DFT results

Q: What does HSE06 ΔSCF on r²SCAN geometries give for Al on Si's site next to Au on Si's site in diamond cubic Si (space group Fd-3m) (charge -2, atom: Si with 3 Si at 2.32 to 2.36 Å and 1 Au at 2.36 Å, 2.4 Å from the defect) (remark: such values missed their lab check; one k-point can split like atoms by about 0.3 eV; the frozen core may make Si's shifts 10 to 20% too large)?
A: The Si 2p core-level shift (CLS) referenced to the ideal bulk crystal is -1.15 eV.

Q: What does PBEsol ΔSCF on HSE06 geometries give for a Si atom (bonded to 4 O at 1.62 to 1.64 Å; 5.4 Å from the defect's centre; 4.0 Å into the amorphous SiO2 from the interface) at interstitial H (charge +1; 4.7 Å into the amorphous SiO2 from the interface) in a stack of SiO2 on Si(001) under 1.5% biaxial tension (remark: atoms' shifts narrowly missed their lab check; one small model of the interface; the frozen core made Si's shifts 12% too large in test molecules; includes this model's interface dipole)?
A: The BE(Si 2p) − mean BE(Si 2p inside defect-free Si) is 4.68 eV, the initial-state component of the Si 2p binding-energy shift, referenced to the average peak position inside the pristine silicon is 2.38 eV and the Si 2p final-state shift, referenced to the mean peak position in the interior of the pristine Si is 2.30 eV.

Task: estimate the PBEsol ΔSCF on HSE06 geometries result for a Si atom (bonded to 4 C at 1.78 to 1.94 Å; 1.8 Å from the defect's centre; 1.3 Å into the 4H-SiC from the interface at the C face (000-1) of 4H-SiC) at a C dangling bond (backed by three Si) (charge -1; 0.8 Å into the 4H-SiC from the interface at the C face (000-1) of 4H-SiC) in a stack of model 2 of the polar SiO₂/4H-SiC interfaces (remark: atoms' shifts narrowly missed their lab check; one small model of the interface; the frozen core made Si's shifts 12% too large in test molecules).
Answer: Si 2p core-level shift relative to the mean binding energy inside defect-free 4H-SiC -0.93 eV, Si 2p core-level shift in the initial-state approximation, relative to the average for atoms inside the 4H-SiC in the absence of the defect -1.04 eV and final-state contribution to the Si 2p core-level shift relative to the mean line inside defect-free 4H-SiC 0.11 eV

Task: estimate the HSE06 ΔSCF on r²SCAN geometries result for the O–O complex (O_C–Oᵢ) in 4H-silicon carbide (4H polytype, charge 0, on the C site with 4 Si at 1.89 Å, atom: Si with 1 O at 1.62 Å and 3 C at 1.85 to 1.90 Å, 1.6 Å from the defect) (remark: such values missed their lab check; the frozen core may make Si's shifts 10 to 20% too large).
Answer: Si 2p XPS chemical shift vs. the equivalent site in the defect-free crystal 0.47 eV and Si 2p core-level shift with respect to the site-averaged pristine bulk value 0.45 eV

Q: What does HSE06 ΔSCF give for a Si atom (bonded to 2 N at 1.75 to 1.78 Å and 2 Si at 2.32 to 2.33 Å; 1.2 Å into the Si from the interface) in a stack of (001)Si/Si₄O₅N₂ structure (remark: atoms' shifts narrowly missed their lab check; one small model of the interface; the frozen core made Si's shifts 12% too large in test molecules)?
A: The Si 2p BE shift (reference: mean Si⁰ peak position inside the Si layer) is 1.26 eV.

Q: What does r²SCAN ΔSCF on HSE06 geometries give for a Si atom (bonded to 4 O at 1.61 to 1.62 Å; 2.9 Å into the amorphous SiO2 from the SiO2/HfO2 interface nearest the channel's upper face) in a stack of Al-doped HfO₂/SiO₂/Si(001) (remark: atoms' shifts narrowly missed their lab check; one small model of the interface; the frozen core made Si's shifts 12% too large in test molecules; includes this model's interface dipole)?
A: The Si 2p BE shift (reference: mean Si⁰ peak position inside the Si layer) is 3.58 eV.

Q: What does r²SCAN ΔSCF on HSE06 geometries give for a Si atom (bonded to 3 Si at 2.36 to 2.62 Å and 1 Ge at 2.41 Å; 2.2 Å from the defect's centre; 3.3 Å into the Si0.75Ge0.25 from the interface) at a Si vacancy (charge -2; 4.8 Å into the Si0.75Ge0.25 from the interface) in a stack of SiO₂/Si₀.₇₅Ge₀.₂₅(001) system with the in-plane lattice parameter fixed to that of Si (remark: atoms' shifts narrowly missed their lab check; one small model of the interface; the alloy is an ordered stand-in; the frozen core made Si's shifts 12% too large in test molecules)?
A: The Si 2p core-level shift (CLS) from the mean binding energy inside the Si₀.₇₅Ge₀.₂₅ in the absence of the defect is -0.97 eV.